Simulation summary

HgSnF6 (space group R-3), on the lattice of HgVF6 by HSE06 -> calculated lowest direct bandgap 4.507 eV
rhombohedral LaGaO3, +3.6% shear strain between [0001] and [1-100] by r2SCANh -> calculated lowest direct bandgap 5.435 eV [experiment: unstrained LaGaO3 (orthorhombic perovskite, Pnma): band gap = 4.4 eV]
Ge4Sb2S7 (space group R-3m), -1% uniaxial strain along [1-100] by vdW-DF-cx -> calculated lowest direct bandgap 0.361 eV
C10H4Br4N2 (space group Cc), at 2 GPa by HSE06+D3(BJ) -> calculated lowest direct bandgap 4.152 eV
InSn2TaO6 (space group Fm-3m) by PBEsol -> calculated lowest direct bandgap 1.863 eV
C10H8Br2Fe (space group P21), at 2 GPa by HSE06+D3(BJ) -> calculated lowest direct bandgap 4.922 eV
Ag2ZnSiS4 (space group Pc), +0.5% uniaxial strain along [001] by PBEsol+D3 -> calculated lowest direct bandgap 1.983 eV [experiment: unstrained Ag2ZnSiS4 (monoclinic, Pc): band gap = 3.28 eV (direct)]
ordered Ga0.5Al0.5P0.5Sb0.5 (space group P-4m2) by LDA -> calculated lowest direct bandgap 0.282 eV